r2SCAN predicts that Sb substituting for Te in CsRbHgTe (space group F-43m) (1 in 8) has an a-axis length of 8.837 angstrom, an average nearest-neighbor distance at the 8-coordinate dopant site of 3.896 angstrom and a ΔV/V (per-atom volumes) of 0.464 %.
PBEsol predicts that As substituting for Ge in LaAuGe (space group P-6m2) (1 in 12) has an energy of substitution of -0.62 eV.
r2SCAN gives the (001) surface of Zr2TiRh3 (space group No. 71) (21.9 Å thick film) an electron work function of 3.88 eV.
PBEsol gives ordered Sn0.2Si0.8 (space group No. 44) a formation enthalpy of 0.08 eV atom⁻¹.
r²SCAN+D3(BJ) predicts that the In_Zr defect in ordered Zr0.75Ti0.25Se2 (space group No. 166) (1 in every 6 substituted) has an a-axis length of 7.454 angstrom, a lattice constant c of 18.84 angstrom, an average nearest-neighbor distance at the 6-coordinate dopant site of 2.737 angstrom and a ΔV/V (per-atom volumes) of -0.381 %.
SOGGA gives the (001) surface of BaNi3Ga2 (space group P-1) (13.9 Å film) (remark: doubtful: it includes the strain energy of another functional's geometry) an E_surf of 0.86 J/m^2.
SevenNet-l3i5 (machine-learned potential) predicts that LaSc2Ni (space group No. 123) has a stiffness matrix element C11 of 86.85 GPa, a stiffness matrix element C12 of 33.50 GPa, a stiffness matrix element C13 of 36.56 GPa, a stiffness matrix element C33 of 82.49 GPa and a stiffness matrix element C44 of -47.61 GPa.
HSE06 gives Pb substituting for Sn (site 1 of 3) in Ca2IrPd3Sn4 (space group P-4m2) (1 in 16) a density of states N(E) averaged over approximately EF ± 0.4 eV of 0.368 states/eV per atom.
PBEsol+DMFT gives HfNb3O8 (space group R-3m) a long-time d-shell moment in the paramagnet (maximum over sites) of 0.683 μB and a largest unscreened (instantaneous) d-shell local moment of 1.536 μB.
rev-vdW-DF2 gives the Ta_Hf defect in HfZrTiTe6 (space group No. 156) (1 in every 4 substituted) a density of states N(E) averaged over approximately EF ± 0.4 eV of 0.428 states/eV per atom.
SOGGA predicts that Hf2Ni9As (space group No. 123) has a density of states N(E) averaged over approximately EF ± 0.4 eV of 0.442 states/eV per atom.
r2SCAN gives the (11-20) surface of GaAlSe3 (space group No. 161) (9.7 Å thick film) (remark: doubtful: the cells may differ in a second way, such as a distortion that only some of them made, so their differences needn't come from the stated change) an electron affinity of 4.25 eV.
PBEsol gives La2Yb2Se5S (space group No. 8) a cell volume per atom of 25.4 Å³/atom.
rVV10 predicts that a sheet of TiCl2 (space group R3m) (2 layers) has an effective mass of electrons of 1.57 mₑ.
r2SCAN predicts that the Pb_Sb defect (4-fold site) in Sb4O5Br2 (space group No. 14) (dopant: Pb, 6.25%) has an a-axis length of 6.785 angstrom, a unit-cell parameter b of 5.153 angstrom, a lattice constant c of 13.61 angstrom, an average nearest-neighbor distance at the 4-coordinate dopant site of 2.471 angstrom and a ΔV/V (per-atom volumes) of 1.179 %.
MACE-MPA-0+D3(BJ) (machine-learned potential) gives SrCaZnP2 (space group No. 36) a formation enthalpy of -1.02 eV atom⁻¹.
HSE03+SOC gives the (110) surface of TaWCr2 (space group No. 225) (4.3 Å thick film) (remark: doubtful: it includes the strain energy of another functional's geometry) an E_surf of 3.37 J/m^2.
PBEsol gives Co5Pd (space group No. 123) a cell volume per atom of 11.2 Å³/atom.
r2SCAN gives the neutral V_Zn defect (site 2 of 2) in Cd2ZnS3 (space group No. 8) (calculated in a cell of 36 atoms) a mean radial displacement of the defect's first coordination shell (positive outward) of 0.083 angstrom and a largest displacement of a host atom of 0.171 angstrom.
r²SCAN-L predicts that the neutral Zr_Hf defect in HfZrTi2Si8 (space group No. 25) (vs. pure elements, 48 atoms/cell) (remark: doubtful: it includes the strain energy of another functional's geometry) has a formation energy E_f of -0.28 eV.
BEEF-vdW predicts that In3Ga2As3Sb2 (space group No. 44) (remark: doubtful: it includes the strain energy of another functional's geometry) has a formation enthalpy of -0.15 eV atom⁻¹.
HSE06 predicts that Ba2SrO3 (space group No. 70) has a calculated widest band gap in the vicinity of the Fermi level of 3.672 eV and a calculated energy gap between occupied and unoccupied states of 3.672 eV.
HSE06+D3(BJ) predicts that the neutral V_Ga defect (site 5 of 8) in Ga8Te3Se3S2 (space group No. 8) (calculated in a cell of 32 atoms) (remark: doubtful) has a net spin magnetic moment per cell of 0.500 μB and a maximum site-projected spin moment of 0.188 μB.
PBEsol predicts that the (100) surface of K2PtH4 (space group P42/mnm) (11.1 Å film) has an ionization energy of 4.85 eV.